Within DFT (PBE), gallium incorporated on the titanium sublattice in SrTiO3 (strontium titanium trioxide) (space group Pm) (1/6 substitution) (remark: doubtful: it includes the strain energy of another functional's geometry) is found to have a substitution energy of 5.70 eV. Within DFT (PBE), the (11-20) face of PdTeSe (space group P3m1) (thickness t = 4.0 Å) is found to have an ionization energy of 4.48 eV.